Computed values

With r2SCAN + SOC, we obtain for triclinic C14H19N7 (P-1, #2) a SOC-induced valence-band spin splitting of 0.00 meV, a spin-splitting parameter α of the valence band of 0.00 eV Å, an energy separation of the spin-split conduction bands of 0.00 meV and a conduction-band spin-splitting constant α of 0.00 eV Å. With r2SCAN + SOC, we obtain for monoclinic Br1 F1 H1 Rb1 (Cm, #8) a SOC-induced valence-band spin splitting of 0.00 meV and an energy separation of the spin-split conduction bands of 0.00 meV. With r2SCAN + SOC, we obtain for monoclinic Hg1 Rb2 S1 Te1 (P21/m, #11) a SOC-induced valence-band spin splitting of 0.00 meV, a spin-splitting parameter α of the valence band of 0.00 eV Å, an energy separation of the spin-split conduction bands of 0.00 meV and a conduction-band spin-splitting constant α of 0.00 eV Å. Calculations on alpha-CuGaO2 with r2SCAN + SOC yield a SOC-induced valence-band spin splitting of 0.00 meV, a spin-splitting parameter α of the valence band of 0.00 eV Å, an energy separation of the spin-split conduction bands of 0.00 meV and a conduction-band spin-splitting constant α of 0.00 eV Å. Calculations on monoclinic Ag2 As2 Cs1 Rb3 (Pm, #6) with r2SCAN + SOC yield a SOC-induced valence-band spin splitting of 3 meV, an energy separation of the spin-split conduction bands of 0.00 meV and a conduction-band spin-splitting constant α of 0.13 eV Å. Calculations on rhombohedral Ag1 Bi2 Cs3 K2 (R-3m, #166) with r2SCAN + SOC yield a SOC-induced valence-band spin splitting of 0.00 meV, a spin-splitting parameter α of the valence band of 0.00 eV Å, an energy separation of the spin-split conduction bands of 0.00 meV and a conduction-band spin-splitting constant α of 0.00 eV Å. With r2SCAN + SOC, we obtain for trigonal ordered Hg0.8Cd0.2S (P3m1, #156) a SOC-induced valence-band spin splitting of 15 meV, a spin-splitting parameter α of the valence band of 1.4 eV Å, an energy separation of the spin-split conduction bands of 6 meV and a conduction-band spin-splitting constant α of 1.0 eV Å. Calculations on terlinguaite (Hg2OCl) with r2SCAN + SOC yield a SOC-induced valence-band spin splitting of 0.00 meV, a spin-splitting parameter α of the valence band of 0.00 eV Å, an energy separation of the spin-split conduction bands of 0.00 meV and a conduction-band spin-splitting constant α of 0.00 eV Å. Calculations on orthorhombic Cl2 O2 S1 (Fdd2, #43) with r2SCAN + SOC yield a SOC-induced valence-band spin splitting of 4 meV and an energy separation of the spin-split conduction bands of 0.00 meV. Calculations on trigonal Ag1 Ce1 F6 K1 (P-3, #147) with r2SCAN + SOC yield a SOC-induced valence-band spin splitting of 0.00 meV, a spin-splitting parameter α of the valence band of 0.00 eV Å, an energy separation of the spin-split conduction bands of 0.00 meV and a conduction-band spin-splitting constant α of 0.00 eV Å. Calculations on triclinic C9H8F7NSi (P-1, #2) with r2SCAN + SOC yield a SOC-induced valence-band spin splitting of 0.00 meV, a spin-splitting parameter α of the valence band of 0.00 eV Å, an energy separation of the spin-split conduction bands of 0.00 meV and a conduction-band spin-splitting constant α of 0.00 eV Å. With r2SCAN + SOC, we obtain for monoclinic K1 O1 Tl1 (C2/m, #12) a SOC-induced valence-band spin splitting of 0.00 meV, a spin-splitting parameter α of the valence band of 0.00 eV Å, an energy separation of the spin-split conduction bands of 0.00 meV and a conduction-band spin-splitting constant α of 0.00 eV Å.